| formula | space group | system | theory | remark | result |
|---|---|---|---|---|---|
| the transition state of the gas-phase oxidative addition W(CO)5 + HBr → WHBr(CO)5 | - | singlet path, step 1 of 2 | ωB97X-D3(BJ) | - | Br-H distance (bond that the reaction breaks) 1.67 Å; Br-H Mayer bond order (bond that the reaction breaks) 0.49; W-Br distance (bond that the reaction forms) 2.72 Å; W-Br Mayer bond order (bond that the reaction forms) 0.51; W-H distance (bond that the reaction forms) 1.86 Å; W-H Mayer bond order (bond that the reaction forms) 0.37 |
| N2H4 adsorbed on Ru(0001) precovered with 1.3 dmpd per nm² | - | 1.59 nm² cell, dmpd: 2,4-dimethylpentadienyl | r²SCAN+rVV10//rev-vdW-DF2 | the same calculation in rev-vdW-DF2 missed its lab check on clean surfaces | adsorption energy (negative if bound) -1.56 eV |
| interstitial H atom near the interface of a GeO2 layer on Ge(001) | - | interface 2, 2.5 Å deep in Ge, 1 bonded O neighbours when charged +1, 1 bonded Ge when charged -1 | HSE06 hybrid DFT | one site in one model; a metastable level; includes a wider rearrangement of the stack; not converged with the cell's size; its depth differs with its charge; this method missed its lab check; includes rebonding | mass-weighted displacement ΔQ between the charge states (+1/0) 18.4 amu^½ Å |
| Si(100)-2×1 surface saturated with H–Si–Si–OH dimers, all oriented the same way within a row | - | N atom (bonded to 2 C and Al; accepting an H bond from O) of intact adsorbed Al(NMe2)3, coverage 0.85 × 10¹⁴ cm⁻² | HSE06 ΔSCF on r²SCAN+rVV10 geometries | not checked against measurements; the surface is metastable, as it has a lower form; at best metastable, as a reacted form is lower | core-level N 1s binding-energy shift (relative to N bonded to 2 C and Al in gaseous Al(NMe2)3) -1.06 eV |
| first transition state in the aqueous cleavage of the Ge-Ge bond of Ge(SiH3)2(OH)-GeH3 (a cluster model of SiGe) by HF2⁻ | - | 3 further explicit waters, etchant at 1 mol/L, direct path with no adduct; at this point: Ge-F forms and Ge-Ge breaks | ωB97M-V/SMD//B3LYP-D4 | the vibrations don't confirm a saddle | Ge-Ge Wiberg bond order (bond to the leaving group) 0.13 |
| gaseous RuCpCl(CO)2 | - | name: dicarbonylchloro(cyclopentadienyl)ruthenium | G0W0@ωB97X-D3(BJ)//ωB97X-D3(BJ) | not checked against measurements | binding energy of occupied level 13 (counted from the highest, with levels of like energy grouped) 16.1 eV; binding energy of occupied level 14 (counted from the highest, with levels of like energy grouped) 18.6 eV; binding energy of occupied level 15 (counted from the highest, with levels of like energy grouped) 19.0 eV; binding energy of occupied level 16 (counted from the highest, with levels of like energy grouped) 19.0 eV; binding energy of occupied level 17 (counted from the highest, with levels of like energy grouped) 22.6 eV; binding energy of occupied level 18 (counted from the highest, with levels of like energy grouped) 23.6 eV |
| gallium(III) antimonide | F-43m | pure shear stress on the (111) plane in the [11-2] direction | DFT (PBEsol) | not checked against measurements | engineering shear strain at the peak stress 24.5 % |
| SiH2Cl2* dissociation into SiH2Cl* and Cl* on Si-terminated TaSi2(10-12) with 7.9 preadsorbed Br atoms per nm² | - | surface cell area 1.53 nm² | harmonic transition-state theory on rev-vdW-DF2 | this method missed its lab check on clean surfaces' barriers; the layer has a lower arrangement that the search missed; the surface itself rearranges; the layer rearranges into a higher form than its reference, and a lower one may exist; may include a further rebuilding of the surface; only an estimate, as no saddle converged | log10 of the reaction probability per collision from the gas (300 °C, if the layer doesn't block it) -22.4 |
| AlN in the flat-layer P6_3/mmc-type hexagonal structure (planarity imposed), cation sites 6.25% occupied by Hf and 2.08% vacant for charge neutrality | - | in-plane cell vectors of the wurtzite phase's (0001) plane scaled by -1% biaxial strain, one special quasi-random Al44Hf3N48 cell | r2SCAN meta-GGA | not checked against measurements | energy relative to the wurtzite film 427.7 meV per formula unit |
| amorphous InGaZnO4 (cooled at 3 K/ps) | - | Ga atom (bonded to 4 O; 2.89 Å from the defect) at an O vacancy holding one H (charge -1; as H on metal; the missing O was bonded to 1 In, 1 Ga and 1 Zn; nearest metals Ga at 1.6 Å, In at 1.9 Å, Zn at 1.9 Å, Ga at 3.2 Å and In at 3.5 Å) | r2SCAN meta-GGA | not checked against measurements; a learned potential made the glass; metals trap two of the electrons, and in HSE06 such forms are almost never as stable as charge +1; includes a lasting rearrangement of the glass; without the cell's charged background, about 0.2 eV higher per unit of positive charge; with the core hole its sign may differ | initial-state Ga 1s binding-energy shift (relative to its element's mean in the defect-free film) 0.36 eV; initial-state Ga 1s binding-energy shift (relative to the same atom without the defect) -0.07 eV |
| amorphous Ga-Zn oxide (Ga:Zn = 1:1) | - | O atom (bonded to 1 Ga and 2 Zn; 3.03 Å from the defect) at interstitial H (charge -1; as H on metal; nearest metals Zn at 1.6 Å, Zn at 1.8 Å, Ga at 3.1 Å, Ga at 3.2 Å and Zn at 3.3 Å) | r2SCAN meta-GGA | such values missed their lab check; a learned potential made the glass; usually not the lowest form at this charge | quadrupole coupling C_Q of ¹⁷O 5.39 MHz; field-gradient asymmetry η 0.31 |
| the reaction AlH(CH3)2* → AlH(CH3)* + CH3* on Al-terminated RuAl(100) precovered with 3.1 (Cp) per nm² | - | 1.61 nm² cell | harmonic transition-state theory on rev-vdW-DF2 | this method missed its lab check on clean surfaces' barriers; an adsorbed state may be short-lived; no saddle, and the path may rise further | log10 of the forward rate constant in s⁻¹ (200 °C) 5.1; log10 of the forward rate constant in s⁻¹ (300 °C) 6.1; log10 of the forward rate constant in s⁻¹ (400 °C) 6.9 |
| rhombohedral Bi2Te3 | R-3m | Ru on Bi's site | DD-RSH-CAM | this method missed its lab check on levels | zero phonon line (electron capture at charge 0) 0.45 eV; relaxation energy (electron capture at charge 0) 0.09 eV; emission peak if radiative (electron capture at charge 0) 0.36 eV; emission width at 300 K (electron capture at charge 0) 0.16 eV |
| the transition state of the gas-phase protolysis Sc(Me-amd)Cp2 + N2H4 → Sc(NH2NH)Cp2 + HMe-amd | - | singlet path; HMe-amd: N,N'-dimethylacetamidine, Me-amd: N,N'-dimethylacetamidinate | ωB97X-D3(BJ) | - | Sc-N distance (breaking bond) 2.22 Å; Sc-N Mayer bond order (breaking bond) 0.55; H-N distance (breaking bond) 1.29 Å; H-N Mayer bond order (breaking bond) 0.60; Sc-N distance (forming bond) 2.19 Å; Sc-N Mayer bond order (forming bond) 0.74 |
| reaction Cu(hfac)(cod)* → Cu(cyclo[CCH2CH2CHCHCH2CH2CH])(hfac)* + H* on Al-terminated θ-CuAl2(001) | - | cod: 1,5-cyclooctadiene, hfac: hexafluoroacetylacetonate | harmonic transition-state theory on RPBE//rev-vdW-DF2 | the surface itself rearranges; a lower path, on which other bonds change too, may exist; it probably has a faster way to split | log10 of the backward rate constant in s⁻¹ (300 °C, per site at unit coverages) -1.5 |
| an N dangling bond (backed by two Si) with added F near the interface of Si3N4 on Si(001) | - | 4.4 Å into the amorphous Si3N4 from interface 1 | r2SCAN meta-GGA | one site in one model; the site was built around H, so may be tight; a lower structure may be missing; not checked against measurements | binding energy (positive if bound) relative to a free F atom (Fermi level at the VBM of Si) 2.04 eV; binding energy (positive if bound) relative to a free F atom (Fermi level at mid-gap of Si) 1.66 eV; binding energy (positive if bound) relative to a free F atom (Fermi level at the CBM of Si) 1.28 eV |